Simulation summary

Crystal  Symmetry  System  Theory  Remark  Result  experiment
Ca3Ga2Ge4  C2/m  -  r²SCAN  -  mean density of states in a window of roughly ±0.4 eV centred on EF 0.155 states/eV per atom  -
ordered YTe0.5Se0.5  R3m  Br on the Se site, 1 in 7  r²SCAN  -  substitution energy E_sub 2.11 eV  -
quicklime (CaO)  -  Ru on the Ca site, 1 in 16  HSE06  -  calculated widest gap in the density of states around EF 3.712 eV; calculated gap between the highest occupied and lowest unoccupied levels 3.712 eV  undoped CaO (rock-salt, Fm-3m): band gap 7.09 eV
ZrFeZn4  F-43m  neutral Zr vacancy, 24-atom cell  B3LYP  doubtful: the moment doesn't fit the electron count, so bands are partly filled on this k-mesh  calculated gap between the highest occupied and lowest unoccupied levels 0.000 eV; net spin magnetic moment per cell 6.491 μ_B; largest local magnetic moment (spin contribution) 2.813 μ_B  -
ordered Cs0.4Li0.6Br  C2/m  Te on the Br site (4-fold site), 1 in 15  r2SCAN+D3(BJ)  doubtful: it includes the strain energy of another functional's geometry  substitution energy E_sub 3.24 eV  -
AgInSn  P2/m  -  r2SCAN+rVV10  -  mean density of states in a window of roughly ±0.4 eV centred on EF 0.343 states/eV per atom  -
(0 1 0) Sr2AgAl surface  P21/m  7.0 Å film  HSE12s  -  calculated bandgap energy 0.00 eV  -
Zr6AuSn  Pm-3  neutral Sn-on-Zr antisite, 32-atom cell, from the pure elements  HSE06  doubtful: it includes the strain energy of another functional's geometry  formation energy 0.23 eV  -